Computed values

formula & case & functional & remark & result \\
\hline
isolated neutral Mg–Co atom pair & lowest potential curve found, separated-atom asymptote set to zero & scalar-relativistic MP2 & not checked against measurements; less sure, as one determinant describes the pair poorly & potential energy of interaction with the atoms 1.1 Å apart 32.77 eV \\
isolated neutral Si–Co atom pair & lowest potential curve found, separated-atom asymptote set to zero & scalar-relativistic CCSD(T) & not checked against measurements & potential energy of interaction with the atoms 0.5 Å apart 752.1 eV; potential energy of interaction with the atoms 0.6 Å apart 434.2 eV; potential energy of interaction with the atoms 0.7 Å apart 259.8 eV; potential energy of interaction with the atoms 0.8 Å apart 151.9 eV; potential energy of interaction with the atoms 0.9 Å apart 88.88 eV; potential energy of interaction with the atoms 1 Å apart 52.58 eV \\
isolated neutral Kr–W atom pair & lowest potential curve found, separated-atom asymptote set to zero & scalar-relativistic MP2 & not checked against measurements & potential energy of interaction with the atoms 0.6 Å apart 1644.1 eV; potential energy of interaction with the atoms 0.7 Å apart 925.2 eV; potential energy of interaction with the atoms 0.8 Å apart 555.7 eV; potential energy of interaction with the atoms 0.9 Å apart 346.4 eV; potential energy of interaction with the atoms 1 Å apart 221.0 eV \\
isolated neutral C–Xe atom pair & lowest potential curve found, separated-atom asymptote set to zero & scalar-relativistic CCSD(T) & not checked against measurements & potential energy of interaction with the atoms 1 Å apart 72.31 eV; potential energy of interaction with the atoms 1.1 Å apart 47.17 eV; potential energy of interaction with the atoms 1.2 Å apart 30.43 eV; potential energy of interaction with the atoms 1.3 Å apart 19.50 eV; potential energy of interaction with the atoms 1.4 Å apart 12.46 eV; potential energy of interaction with the atoms 1.5 Å apart 7.951 eV \\
isolated neutral Br–Te atom pair & lowest potential curve found, separated-atom asymptote set to zero & scalar-relativistic CCSD(T) & not checked against measurements & potential energy of interaction with the atoms 2 Å apart 0.670 eV; potential energy of interaction with the atoms 2.2 Å apart -1.556 eV; potential energy of interaction with the atoms 2.4 Å apart -2.222 eV \\
an isolated pair of neutral Y and Lu atoms & lowest electronic state found, relative to the separate atoms & scalar-relativistic LDA & not checked against measurements & potential energy of interaction with the atoms 1.4 Å apart 36.28 eV; potential energy of interaction with the atoms 1.5 Å apart 23.37 eV; potential energy of interaction with the atoms 1.6 Å apart 14.91 eV; potential energy of interaction with the atoms 1.8 Å apart 5.442 eV; potential energy of interaction with the atoms 2 Å apart 1.193 eV; potential energy of interaction with the atoms 2.2 Å apart -0.477 eV \\
isolated neutral V–Lu atom pair & lowest potential curve found, separated-atom asymptote set to zero & scalar-relativistic Hartree-Fock & not checked against measurements & potential energy of interaction with the atoms 2.2 Å apart 1.481 eV \\
an isolated pair of neutral Sc and Pt atoms & lowest electronic state found, relative to the separate atoms & scalar-relativistic Hartree-Fock & not checked against measurements & potential energy of interaction with the atoms 0.3 Å apart 9257.7 eV; potential energy of interaction with the atoms 0.35 Å apart 6208.2 eV; potential energy of interaction with the atoms 0.4 Å apart 4264.8 eV; potential energy of interaction with the atoms 0.45 Å apart 3000.9 eV; potential energy of interaction with the atoms 0.5 Å apart 2168.3 eV; potential energy of interaction with the atoms 0.6 Å apart 1207.2 eV \\